Calculations on the 121Sb nuclear gamma resonance (NGR) spectrum of B6 Co21 Sb2 (space group Fm-3m) with r²SCAN yield a δIS (Sb, rel. to InSb) of 3.11 mm/s and a signed quadrupole coupling constant (QCC) of Sb of 0.00 mm/s. With r2SCAN+rVV10, we obtain for C28H22CuN4O6 (space group P-1) an electron effective mass at 26° from [10−1] of 19 m₀ and an electron effective mass at 11° from [101] of 36 m₀. Calculations on γ1-Cr5Al8 with r²SCAN yield a max. atomic-sphere spin moment ms of 2.85 Bohr magnetons. Calculations on Cu3 O4 Si1 (space group I-42m) with r²SCAN yield a volume-normalized absorption cross section of a small nanosphere in water (400–700 nm) of 4.9 μm²/μm³ and a volume-normalized absorption cross section of a small nanosphere in water (700–1350 nm) of 12 μm²/μm³. With r2SCAN shifted to the HSE06 gap, we obtain for Al1 B2 Na3 O6 (space group P-3m1) a direct absorption onset at α = 1 μm⁻¹ of 6.19 eV, a calculated offset of the absorption onset above the band gap of 1.57 eV, a direct absorption onset at α = 10 μm⁻¹ of 7.88 eV, an absorption coefficient at 589 nm from direct transitions of 0.00 per μm and a limiting efficiency of a 0.5-micrometre-thick solar cell based on the direct absorption spectrum of 0.0 %. Calculations on Ge1 Si1 Ta1 (space group P3_212) with r²SCAN yield an abs(CQ) for Ge of 37.3 MHz, a highest Ge NQR frequency of 6.10 MHz, a principal component of the electric field gradient at the silicon site of -3.21 ×10²¹ V/m² and a Si quadrupolar asymmetry parameter ηQ of 0.69. With r²SCAN, we obtain for Ag1 Ru2 Sc8 (space group Imm2) a partial DOS of Sc 3d states at EF per eV and Sc atom of 0.80, a partial DOS of Ru 4d states at EF per eV and Ru atom of 0.23 and a partial DOS of Ag 4d states at EF per eV and Ag atom of 0.045. Calculations on Nb1 O1 Sc1 Zr2 (space group P4/mmm) with r²SCAN yield a minimum scandium–oxygen bond distance d_min of 2.13 Å, a minimum zirconium–oxygen bond distance d_min of 2.28 Å and a minimum zirconium–niobium bond distance d_min of 3.12 Å. With r²SCAN, we obtain for Fe4 Pt5 V1 (space group P4/mmm) a partial DOS of V 3d states at EF per eV and V atom of 1.21, a partial DOS of Fe 3d states at EF per eV and Fe atom of 0.74 and a partial DOS of Pt 5d states at EF per eV and Pt atom of 0.24. With r2SCAN+rVV10, we obtain for Sn4AsSeS2 (space group P2/m) a density of states at the Fermi level of 0.31 per eV per atom. Calculations on Cs2 In1 Li1 P2 (space group Ibam) with r2SCAN+rVV10 yield an occupied P 3p band center relative to the valence band maximum of -1.42 eV. Calculations on Ag4 Ga4 Zn1 (space group I4/mmm) with r²SCAN yield a ΔHf of 0.1 eV/atom.